Relaxed structures from a DFT study of H on N's site at the threading edge (a-type) dislocation in AlN (P63mc)

They can include metastable forms and reference structures, such as a clean host or a free molecule. Learned potentials proposed many of the starting structures, and made any amorphous part.

The defect in the dipole's cell (Al340HN339, charge -1, net moment 1 μB), relaxed in r2SCAN:
680
Lattice="26.4386 0 -0.0002 1.6211 26.9622 -0.0001 0 0 9.9566" pbc="T T T"
Al 18.035 19.264 0.002
Al 20.043 21.761 0.042
N 6.083 8.857 1.844
N 8.93 9.1 1.823
N 23.348 19.072 1.844
N 24.354 21.899 1.848
N 18.976 0.117 1.902
N 22.233 0.118 1.9
N 15.673 0.275 1.902
N 25.557 0.289 1.894
N 2.436 0.472 1.894
N 12.357 0.469 1.898
N 5.75 0.649 1.899
N 9.041 0.698 1.905
N 17.404 2.836 1.899
N 20.616 2.784 1.896
N 23.834 2.825 1.896
N 0.671 2.968 1.895
N 14.139 2.987 1.902
N 3.984 3.152 1.898
N 10.814 3.206 1.895
N 7.357 3.376 1.909
N 19.068 5.486 1.892
N 22.209 5.472 1.891
N 25.372 5.541 1.892
N 15.928 5.581 1.895
N 2.135 5.695 1.895
N 12.768 5.754 1.888
N 5.373 5.934 1.902
N 8.552 6.429 1.89
N 17.619 8.244 1.885
N 20.655 8.176 1.883
N 23.699 8.201 1.883
N 26.725 8.32 1.882
N 14.613 8.39 1.887
N 3.253 8.531 1.876
N 11.659 8.574 1.88
N 19.179 10.925 1.875
N 22.158 10.891 1.873
N 25.127 10.983 1.875
N 16.225 11.069 1.88
N 1.621 11.183 1.876
N 13.301 11.264 1.881
N 4.512 11.45 1.868
N 10.454 11.584 1.863
N 7.434 11.659 1.855
N 20.675 13.596 1.86
N 23.619 13.64 1.865
N 17.747 13.741 1.872
N 26.534 13.841 1.873
N 14.838 13.955 1.879
N 3.002 14.086 1.874
N 11.941 14.192 1.875
N 5.946 14.274 1.87
N 8.955 14.302 1.871
N 22.138 16.289 1.856
N 19.244 16.39 1.86
N 25.02 16.479 1.857
N 16.365 16.636 1.871
N 1.486 16.733 1.873
N 13.446 16.841 1.878
N 4.444 16.914 1.875
N 7.452 16.99 1.876
N 10.466 16.965 1.877
N 18.07 19.274 1.882
N 26.294 19.363 1.871
N 2.864 19.544 1.877
N 15.06 19.485 1.881
N 12.032 19.62 1.883
N 5.913 19.652 1.881
N 8.977 19.677 1.882
N 20.068 21.8 1.878
N 16.888 22.041 1.886
N 27.542 22.109 1.877
N 13.72 22.229 1.89
N 4.268 22.256 1.885
N 7.425 22.338 1.888
N 10.571 22.328 1.889
N 22.232 24.33 1.91
N 18.824 24.532 1.906
N 25.64 24.577 1.892
N 15.507 24.745 1.896
N 2.515 24.775 1.89
N 5.782 24.93 1.893
N 12.237 24.935 1.897
N 9.016 25.002 1.896
Al 19.001 1.926 2.477
Al 22.226 1.929 2.475
Al 15.744 2.065 2.481
Al 25.501 2.077 2.476
Al 12.454 2.24 2.486
Al 2.366 2.258 2.476
Al 5.707 2.454 2.475
Al 9.053 2.522 2.479
Al 17.476 4.636 2.481
Al 20.633 4.583 2.479
Al 23.803 4.624 2.478
Al 0.572 4.756 2.478
Al 14.316 4.774 2.488
Al 3.819 4.939 2.477
Al 7.16 5.199 2.472
Al 19.117 7.284 2.481
Al 22.184 7.269 2.48
Al 25.251 7.336 2.481
Al 16.069 7.38 2.486
Al 1.852 7.482 2.483
Al 13.056 7.541 2.494
Al 4.815 7.694 2.481
Al 10.064 7.816 2.496
Al 7.589 8.038 2.458
Al 17.663 10.039 2.48
Al 20.659 9.968 2.478
Al 23.667 9.993 2.478
Al 26.653 10.115 2.479
Al 14.702 10.191 2.482
Al 3.155 10.325 2.477
Al 11.764 10.397 2.476
Al 6.039 10.613 2.474
Al 8.924 10.784 2.472
Al 19.176 12.711 2.473
Al 22.156 12.674 2.472
Al 25.126 12.771 2.474
Al 16.236 12.867 2.477
Al 1.618 12.978 2.475
Al 13.317 13.072 2.477
Al 4.526 13.227 2.477
Al 10.425 13.338 2.481
Al 7.455 13.402 2.479
Al 20.664 15.37 2.454
Al 23.62 15.419 2.464
Al 17.747 15.536 2.466
Al 26.537 15.632 2.473
Al 14.849 15.761 2.477
Al 3.013 15.873 2.476
Al 5.965 16.043 2.479
Al 11.928 15.97 2.48
Al 8.955 16.072 2.48
Al 21.917 18.062 2.484
Al 19.465 18.193 2.487
Al 24.914 18.249 2.456
Al 16.499 18.433 2.463
Al 1.414 18.523 2.471
Al 13.513 18.63 2.476
Al 4.415 18.695 2.475
Al 10.492 18.747 2.478
Al 7.451 18.77 2.477
Al 18.442 21.051 2.462
Al 26.041 21.137 2.464
Al 2.727 21.324 2.469
Al 15.259 21.267 2.471
Al 5.866 21.436 2.473
Al 12.122 21.405 2.475
Al 8.996 21.463 2.475
Al 20.441 23.51 2.465
Al 24.015 23.66 2.464
Al 17.109 23.813 2.469
Al 27.353 23.881 2.467
Al 4.184 24.039 2.47
Al 13.832 24.015 2.473
Al 7.413 24.129 2.473
Al 10.613 24.119 2.474
Al 22.217 26.174 2.472
Al 18.911 26.316 2.475
Al 25.555 26.363 2.47
Al 15.597 26.526 2.477
Al 2.439 26.556 2.472
Al 5.747 26.722 2.473
Al 12.278 26.733 2.475
Al 9.024 26.805 2.474
Al 11.287 4.853 2.581
Al 23.115 20.736 2.564
N 7.542 8.007 4.318
N 6.04 10.595 4.346
N 8.918 10.762 4.326
N 20.66 15.33 4.332
N 23.651 15.377 4.341
N 25.008 18.214 4.327
N 16.419 18.409 4.35
N 23.135 20.755 4.344
N 19 1.948 4.388
N 22.23 1.951 4.386
N 15.74 2.093 4.389
N 25.504 2.107 4.382
N 2.366 2.288 4.384
N 12.44 2.284 4.392
N 5.709 2.482 4.393
N 9.058 2.554 4.4
N 17.476 4.645 4.383
N 20.634 4.592 4.381
N 23.803 4.636 4.38
N 0.568 4.772 4.38
N 14.307 4.791 4.385
N 3.808 4.953 4.382
N 11.158 4.966 4.362
N 7.146 5.205 4.391
N 19.117 7.278 4.374
N 22.183 7.265 4.372
N 25.246 7.331 4.371
N 16.072 7.369 4.376
N 1.837 7.47 4.367
N 13.071 7.522 4.372
N 4.781 7.668 4.36
N 10.095 7.727 4.368
N 17.655 10.02 4.368
N 20.658 9.953 4.366
N 23.672 9.977 4.366
N 26.662 10.096 4.366
N 14.693 10.168 4.37
N 3.164 10.302 4.364
N 11.756 10.364 4.372
N 19.165 12.684 4.359
N 22.161 12.65 4.357
N 25.146 12.743 4.359
N 16.217 12.837 4.365
N 1.64 12.951 4.364
N 13.299 13.043 4.37
N 4.542 13.208 4.36
N 10.411 13.315 4.357
N 7.46 13.385 4.351
N 17.719 15.495 4.35
N 26.567 15.599 4.361
N 14.827 15.731 4.37
N 3.034 15.852 4.364
N 11.912 15.95 4.366
N 5.975 16.029 4.362
N 8.951 16.059 4.363
N 22.113 17.991 4.404
N 19.278 18.132 4.424
N 1.453 18.507 4.361
N 13.479 18.614 4.369
N 4.431 18.687 4.367
N 10.48 18.739 4.37
N 7.453 18.765 4.369
N 18.312 21.058 4.369
N 26.076 21.146 4.37
N 2.741 21.331 4.374
N 15.225 21.272 4.38
N 5.87 21.443 4.376
N 12.111 21.41 4.379
N 8.994 21.468 4.377
N 20.457 23.567 4.392
N 24.028 23.691 4.384
N 17.097 23.856 4.389
N 27.357 23.91 4.381
N 13.823 24.04 4.386
N 4.187 24.062 4.381
N 7.414 24.146 4.383
N 10.609 24.136 4.383
N 22.22 26.201 4.394
N 18.91 26.352 4.39
N 25.561 26.401 4.382
N 2.443 26.59 4.382
N 15.589 26.565 4.389
N 5.751 26.751 4.386
N 9.024 26.829 4.389
N 12.273 26.763 4.391
H 20.795 20.478 4.516
Al 12.747 5.752 4.948
Al 5.35 5.944 4.947
Al 8.52 6.501 4.93
Al 8.914 9.051 4.942
Al 22.14 16.242 4.941
Al 19.241 16.355 4.947
Al 23.484 19.065 4.925
Al 24.381 21.902 4.948
Al 18.972 0.133 4.963
Al 22.233 0.138 4.959
Al 15.676 0.294 4.966
Al 25.556 0.318 4.962
Al 2.436 0.502 4.963
Al 12.359 0.5 4.965
Al 5.751 0.673 4.963
Al 9.041 0.716 4.963
Al 17.405 2.849 4.964
Al 20.616 2.795 4.964
Al 23.834 2.842 4.961
Al 0.669 2.991 4.961
Al 14.143 3.005 4.96
Al 3.979 3.177 4.96
Al 10.819 3.261 4.954
Al 7.354 3.398 4.958
Al 19.07 5.489 4.965
Al 22.208 5.478 4.964
Al 25.367 5.549 4.961
Al 15.931 5.583 4.964
Al 2.123 5.704 4.957
Al 17.619 8.236 4.968
Al 20.654 8.172 4.966
Al 23.698 8.196 4.966
Al 26.722 8.311 4.966
Al 14.614 8.379 4.97
Al 3.246 8.513 4.965
Al 11.648 8.544 4.965
Al 6.077 8.836 4.954
Al 19.173 10.912 4.967
Al 22.158 10.881 4.966
Al 25.135 10.968 4.966
Al 16.217 11.052 4.968
Al 1.632 11.162 4.965
Al 13.291 11.242 4.967
Al 4.524 11.431 4.963
Al 7.441 11.635 4.961
Al 10.434 11.553 4.965
Al 20.67 13.583 4.961
Al 23.629 13.62 4.961
Al 17.735 13.722 4.962
Al 26.551 13.816 4.963
Al 14.826 13.933 4.965
Al 3.019 14.065 4.964
Al 11.925 14.169 4.968
Al 5.958 14.257 4.965
Al 8.953 14.288 4.965
Al 25.034 16.455 4.958
Al 16.36 16.619 4.962
Al 1.501 16.714 4.962
Al 13.436 16.823 4.968
Al 4.455 16.901 4.966
Al 7.455 16.981 4.967
Al 10.462 16.953 4.968
Al 17.954 19.282 4.952
Al 26.331 19.351 4.952
Al 2.879 19.538 4.965
Al 15.03 19.476 4.965
Al 5.919 19.649 4.967
Al 12.023 19.614 4.969
Al 8.976 19.675 4.968
Al 19.957 21.809 5.034
Al 16.862 22.064 4.973
Al 27.553 22.123 4.962
Al 13.716 22.238 4.969
Al 4.272 22.268 4.966
Al 7.427 22.347 4.967
Al 10.572 22.335 4.968
Al 22.215 24.346 4.959
Al 18.83 24.545 4.974
Al 25.636 24.609 4.96
Al 2.514 24.803 4.963
Al 15.511 24.771 4.968
Al 5.783 24.951 4.965
Al 9.018 25.017 4.965
Al 12.238 24.952 4.966
Al 20.748 18.973 5.153
N 6.084 8.857 6.822
N 8.93 9.1 6.801
N 4.513 11.449 6.846
N 10.454 11.583 6.842
N 7.435 11.659 6.833
N 20.674 13.581 6.84
N 23.629 13.615 6.841
N 17.743 13.729 6.848
N 5.947 14.273 6.848
N 8.956 14.302 6.849
N 22.154 16.195 6.801
N 19.244 16.331 6.817
N 25.032 16.466 6.846
N 23.525 19.037 6.784
N 17.94 19.295 6.829
N 26.355 19.365 6.845
N 24.388 21.904 6.849
N 18.975 0.12 6.88
N 22.233 0.119 6.878
N 15.669 0.284 6.88
N 25.557 0.289 6.873
N 2.437 0.473 6.873
N 12.355 0.473 6.877
N 5.75 0.65 6.877
N 9.04 0.699 6.883
N 17.403 2.837 6.878
N 20.616 2.784 6.874
N 23.834 2.825 6.874
N 0.672 2.968 6.873
N 14.138 2.989 6.881
N 3.984 3.153 6.876
N 10.813 3.207 6.873
N 7.357 3.376 6.887
N 19.068 5.486 6.871
N 22.209 5.471 6.869
N 25.372 5.54 6.87
N 15.927 5.581 6.874
N 2.136 5.694 6.874
N 12.767 5.755 6.866
N 5.373 5.934 6.88
N 8.553 6.429 6.869
N 17.619 8.242 6.864
N 20.654 8.173 6.861
N 23.7 8.198 6.861
N 26.727 8.317 6.86
N 14.612 8.389 6.866
N 3.254 8.53 6.854
N 11.659 8.574 6.859
N 19.178 10.918 6.853
N 22.158 10.884 6.851
N 25.131 10.974 6.853
N 16.224 11.065 6.858
N 1.623 11.179 6.854
N 13.301 11.264 6.859
N 26.539 13.832 6.85
N 14.838 13.953 6.857
N 3.005 14.084 6.852
N 11.94 14.191 6.853
N 16.366 16.638 6.856
N 1.495 16.732 6.852
N 13.442 16.841 6.856
N 4.449 16.914 6.853
N 7.453 16.99 6.855
N 10.465 16.965 6.856
N 2.888 19.547 6.854
N 15.014 19.491 6.856
N 12.016 19.622 6.86
N 5.92 19.653 6.858
N 8.974 19.678 6.86
N 19.972 21.866 6.851
N 16.855 22.055 6.87
N 27.555 22.114 6.861
N 13.707 22.235 6.868
N 4.273 22.259 6.864
N 7.426 22.34 6.867
N 10.567 22.331 6.868
N 22.228 24.329 6.887
N 18.81 24.559 6.885
N 25.641 24.579 6.872
N 2.517 24.778 6.869
N 15.501 24.753 6.876
N 5.783 24.932 6.871
N 12.234 24.938 6.875
N 9.016 25.004 6.874
N 20.778 18.976 7.035
Al 7.589 8.038 7.436
Al 22.21 17.913 7.384
Al 19.214 18.09 7.387
Al 18.399 21.057 7.43
Al 26.062 21.133 7.444
Al 2.735 21.325 7.449
Al 24.013 23.66 7.443
Al 17.103 23.822 7.448
Al 27.354 23.884 7.446
Al 4.185 24.041 7.449
Al 22.216 26.174 7.447
Al 19.002 1.928 7.455
Al 22.226 1.929 7.453
Al 15.742 2.07 7.46
Al 25.501 2.078 7.454
Al 12.453 2.243 7.465
Al 2.366 2.259 7.455
Al 5.707 2.454 7.454
Al 9.053 2.523 7.458
Al 17.476 4.636 7.46
Al 20.634 4.583 7.457
Al 23.803 4.624 7.456
Al 0.572 4.756 7.457
Al 14.315 4.776 7.467
Al 3.819 4.938 7.456
Al 7.16 5.199 7.45
Al 19.117 7.283 7.46
Al 22.184 7.267 7.458
Al 25.251 7.335 7.459
Al 16.068 7.379 7.464
Al 1.853 7.481 7.461
Al 13.056 7.541 7.473
Al 4.816 7.693 7.459
Al 10.064 7.816 7.474
Al 17.661 10.036 7.459
Al 20.659 9.964 7.456
Al 23.669 9.988 7.456
Al 26.656 10.11 7.458
Al 14.7 10.189 7.461
Al 3.157 10.323 7.455
Al 11.763 10.397 7.455
Al 6.04 10.612 7.452
Al 8.924 10.784 7.451
Al 19.174 12.701 7.453
Al 22.158 12.663 7.451
Al 25.135 12.756 7.454
Al 16.232 12.86 7.457
Al 1.623 12.973 7.454
Al 13.316 13.071 7.455
Al 4.528 13.226 7.455
Al 10.425 13.337 7.459
Al 7.456 13.402 7.458
Al 20.667 15.343 7.452
Al 23.646 15.375 7.454
Al 17.735 15.511 7.456
Al 26.554 15.619 7.451
Al 14.845 15.758 7.453
Al 3.021 15.87 7.454
Al 5.968 16.041 7.457
Al 11.926 15.969 7.459
Al 8.954 16.071 7.459
Al 25.018 18.239 7.462
Al 16.428 18.445 7.463
Al 1.453 18.522 7.452
Al 13.486 18.63 7.458
Al 4.428 18.695 7.455
Al 10.484 18.746 7.458
Al 7.453 18.77 7.456
Al 23.149 20.685 7.457
Al 15.24 21.271 7.45
Al 5.869 21.437 7.452
Al 12.115 21.407 7.454
Al 8.994 21.463 7.454
Al 20.417 23.528 7.45
Al 13.828 24.019 7.451
Al 7.413 24.13 7.452
Al 10.611 24.121 7.453
Al 18.905 26.33 7.458
Al 25.554 26.364 7.45
Al 15.595 26.531 7.457
Al 2.439 26.557 7.451
Al 5.747 26.723 7.451
Al 12.277 26.735 7.454
Al 9.023 26.806 7.452
Al 11.286 4.854 7.56
Al 20.794 19.22 9.048
N 22.133 17.967 9.247
N 11.159 4.966 9.341
N 25.246 7.332 9.349
N 1.836 7.47 9.346
N 4.781 7.668 9.338
N 10.096 7.727 9.346
N 7.542 8.007 9.296
N 17.656 10.022 9.347
N 20.658 9.954 9.345
N 23.672 9.979 9.344
N 26.661 10.097 9.345
N 14.695 10.17 9.349
N 3.163 10.303 9.343
N 6.04 10.595 9.325
N 8.918 10.762 9.304
N 19.167 12.688 9.337
N 22.16 12.653 9.335
N 25.142 12.748 9.34
N 16.223 12.844 9.345
N 1.638 12.953 9.343
N 13.301 13.045 9.349
N 4.541 13.209 9.338
N 10.411 13.316 9.335
N 7.46 13.385 9.33
N 20.663 15.341 9.327
N 23.635 15.386 9.332
N 17.742 15.512 9.338
N 26.562 15.604 9.337
N 14.833 15.732 9.345
N 3.031 15.854 9.342
N 5.974 16.029 9.34
N 11.915 15.95 9.344
N 8.951 16.059 9.341
N 19.291 18.134 9.262
N 24.974 18.234 9.344
N 1.439 18.509 9.344
N 4.426 18.688 9.347
N 7.452 18.765 9.349
N 22.993 20.734 9.255
N 18.356 21.04 9.348
N 26.027 21.139 9.349
N 19 1.948 9.367
N 22.23 1.951 9.364
N 15.741 2.092 9.368
N 25.503 2.104 9.361
N 2.365 2.287 9.363
N 12.44 2.283 9.371
N 5.708 2.482 9.371
N 9.058 2.554 9.379
N 17.476 4.645 9.361
N 20.634 4.592 9.359
N 23.803 4.636 9.358
N 0.567 4.771 9.358
N 14.307 4.791 9.363
N 3.808 4.952 9.361
N 7.146 5.205 9.37
N 19.117 7.278 9.353
N 22.183 7.265 9.351
N 16.072 7.37 9.354
N 13.072 7.523 9.351
N 11.757 10.364 9.35
N 16.449 18.419 9.358
N 13.49 18.616 9.351
N 10.484 18.739 9.35
N 2.725 21.329 9.354
N 15.238 21.271 9.36
N 5.866 21.442 9.355
N 12.115 21.409 9.358
N 8.994 21.468 9.356
N 20.467 23.561 9.38
N 24.008 23.681 9.361
N 17.104 23.848 9.368
N 27.349 23.905 9.359
N 13.826 24.038 9.365
N 4.184 24.06 9.36
N 7.414 24.145 9.361
N 10.61 24.135 9.362
N 22.22 26.203 9.371
N 18.911 26.348 9.373
N 25.557 26.394 9.362
N 2.441 26.587 9.361
N 15.591 26.562 9.368
N 5.75 26.75 9.365
N 9.024 26.828 9.367
N 12.273 26.762 9.369
Al 18.973 0.133 9.941
Al 22.232 0.138 9.937
Al 15.677 0.291 9.946
Al 25.553 0.314 9.94
Al 2.434 0.5 9.942
Al 12.36 0.497 9.943
Al 5.751 0.672 9.941
Al 9.041 0.715 9.941
Al 17.405 2.849 9.943
Al 20.616 2.795 9.942
Al 23.834 2.842 9.94
Al 0.668 2.99 9.94
Al 14.143 3.004 9.939
Al 3.978 3.176 9.939
Al 10.819 3.26 9.932
Al 7.354 3.398 9.937
Al 19.07 5.49 9.944
Al 22.208 5.478 9.942
Al 25.367 5.549 9.939
Al 15.931 5.584 9.942
Al 2.123 5.703 9.935
Al 12.748 5.752 9.927
Al 5.349 5.944 9.925
Al 8.519 6.501 9.908
Al 17.62 8.238 9.947
Al 20.654 8.173 9.945
Al 23.697 8.197 9.944
Al 26.722 8.312 9.944
Al 14.615 8.38 9.949
Al 3.245 8.513 9.944
Al 11.648 8.545 9.943
Al 6.077 8.836 9.933
Al 8.914 9.051 9.921
Al 19.174 10.916 9.946
Al 22.158 10.883 9.945
Al 25.134 10.971 9.946
Al 16.219 11.056 9.947
Al 1.632 11.164 9.944
Al 13.291 11.243 9.946
Al 4.524 11.432 9.942
Al 7.441 11.635 9.94
Al 10.434 11.553 9.944
Al 20.671 13.59 9.942
Al 23.623 13.627 9.945
Al 17.743 13.734 9.945
Al 26.548 13.82 9.943
Al 14.828 13.935 9.945
Al 3.018 14.066 9.943
Al 11.926 14.169 9.947
Al 5.958 14.257 9.944
Al 8.953 14.288 9.944
Al 22.125 16.281 9.95
Al 19.267 16.407 9.944
Al 25.026 16.458 9.938
Al 16.367 16.618 9.942
Al 1.496 16.715 9.943
Al 13.441 16.823 9.948
Al 4.454 16.9 9.946
Al 7.455 16.981 9.946
Al 10.464 16.953 9.947
Al 23.398 19.062 9.937
Al 26.311 19.353 9.943
Al 2.87 19.538 9.947
Al 5.916 19.649 9.947
Al 12.03 19.614 9.95
Al 8.978 19.674 9.948
Al 24.301 21.878 9.901
Al 16.887 22.053 9.948
Al 27.526 22.117 9.938
Al 13.724 22.236 9.947
Al 4.263 22.266 9.944
Al 7.426 22.346 9.945
Al 10.574 22.334 9.946
Al 22.212 24.352 9.936
Al 25.627 24.597 9.937
Al 2.509 24.799 9.941
Al 15.516 24.765 9.945
Al 5.782 24.949 9.943
Al 12.24 24.95 9.944
Al 9.019 25.016 9.943
Al 15.049 19.477 9.953
Al 18.837 24.532 9.951
